Computed values

MACE-MPA-0 (machine-learned potential) gives rhombohedral PtRhCo$_{2}$ (R$\bar{3}$m) a volume of 13.4 Å³/atom.